First-principles data

Task: estimate the r2SCAN result for Pb3SnTe3S (space group Cm).
Answer: formation energy per atom -0.47 eV per atom

Q: What does LDA give for K2MgZrSe2S2 (space group P2/m) (remark: doubtful: it includes the strain energy of another functional's geometry)?
A: The formation energy per atom is -1.48 eV per atom.

Q: What does revM11 give for Pt2S3Se (space group Pm)?
A: The calculated maximum gap around the Fermi energy is 4.921 eV and the calculated gap between the highest occupied and lowest unoccupied levels is 4.921 eV.

Q: What does r2SCAN give for a substitutional Zn impurity at the Ga site (site 4 of 5) in InGa5PAs5 (space group Pm) (sublattice concentration 1/10)?
A: The a is 6.971 angstrom, the cell length b is 4.024 angstrom, the cell length c is 9.916 angstrom, the average of the 4 shortest interatomic distances from the doping site is 2.448 angstrom and the relative variation of the volume per atom is -0.202 %.

Task: estimate the LDA result for a nanosheet of Al3B5N5P3 (space group Cm) (1-layer) (remark: doubtful).
Answer: electron affinity χ 4.27 eV

Q: What does PBEsol give for the (11-20) face of magnesium hexafluorostannate (space group R-3) (t_film = 13.3 Å)?
A: The ionization potential is 9.48 eV.

Q: What does vdW-DF2 give for the (100) surface of CoPt8 (space group I4/mmm) (4.1 Å film) (remark: doubtful)?
A: The spin polarization near the Fermi level is -36.23 %.

Task: estimate the WC result for the (010) face of Ag2ClBr (space group Fmm2) (t_film = 11.8 Å).
Answer: electron affinity χ 4.32 eV

Task: estimate the PBEsol result for a neutral Te-on-Hf antisite in HfZrCTe (space group P63mc) (32-atom simulation cell, with respect to the elemental phases).
Answer: defect formation energy 5.48 eV

Task: estimate the PBEsol result for a neutral Si vacancy in CaPt2ZnSi (space group P4/nmm) (30-atom cell, from the pure elements).
Answer: defect formation energy 2.19 eV

Q: What does r2SCAN give for the (0001) face of Mg2In7 (space group P-31m) (t_film = 14.4 Å)?
A: The vacuum work function is 4.13 eV.

Q: What does r2SCAN+SOC give for the (10-10) face of Y3AuAl3Si2 (space group P-62m) (t_film = 17.9 Å)?
A: The surface energy is 1.11 J/m².

Task: estimate the r2SCAN result for the (11-20) face of TaCoNiSi3 (space group R3m) (t_film = 5.8 Å).
Answer: surface energy 2.12 J/m²

Q: What does MS-PBEl give for a neutral Nb-on-Ge antisite (next to 3 Nb and 6 Pd) in NbPdGe (space group P-62m) (calculated in a cell of 27 atoms) (remark: doubtful: the average over energy may be far from the value at the Fermi level itself, and can even change the other way)?
A: The density of states N(E) averaged over approximately EF ± 0.4 eV is 0.716 states/eV per atom.

Task: estimate the r2SCAN result for MnWO4 (space group Cmcm) (remark: not the ground state).
Answer: calculated maximum gap around the Fermi energy 2.041 eV and calculated gap between the highest occupied and lowest unoccupied levels 2.041 eV

Q: What does PBEsol give for a neutral Fe vacancy in TiFeSi (space group Pnma) (24-atom cell)?
A: The density of states N(E) averaged over approximately EF ± 0.4 eV is 0.674 states/eV per atom.

Task: estimate the rVV10 result for a nanosheet of Cu2Sb2S5 (space group C2/m) (1-layer).
Answer: formation energy per atom -0.20 eV per atom

Q: What does BLYP give for the (010) face of Hf2NiGe2 (space group C2/m) (t_film = 7.8 Å)?
A: The density of states N(E) averaged over approximately EF ± 0.2 eV is 0.807 states/eV per atom.

Q: What does r2SCAN+D3(BJ) give for Te6As7P (space group Pm)?
A: The density of states N(E) averaged over approximately EF ± 0.4 eV is 0.201 states/eV per atom.

Q: What does PBEsol give for the (101) face of V6Ga2C (space group I4/mmm) (t_film = 8.8 Å)?
A: The surface energy is 2.47 J/m².

Q: What does r2SCAN+D3(BJ)-ATM give for the (110) face of defect wurtzite HC2N3 (t_film = 7.7 Å)?
A: The electron affinity χ is 3.45 eV.

Q: What does r2SCAN give for a substitutional As impurity at the Au site in AuIn2 (space group Fm-3m) (sublattice concentration 1/8)?
A: The a is 6.619 angstrom, the average of the 8 shortest interatomic distances from the doping site is 2.965 angstrom and the relative variation of the volume per atom is 2.106 %.

Task: estimate the HSEsol result for a (11-20)-oriented film of FrLuSe2 (approximately 8 Å thick, indexed in the ordered unit cell, with Cs on the outermost Fr sites).
Answer: calculated Eg (direct) 2.884 eV

Task: estimate the LDA result for a substitutional As impurity at the Te site (3-fold site) in indium(III) telluride (space group Cm) (sublattice concentration 1/21) (remark: doubtful).
Answer: net spin magnetic moment per cell 0.393 Bohr magnetons and largest local magnetic moment (spin contribution) 0.056 Bohr magnetons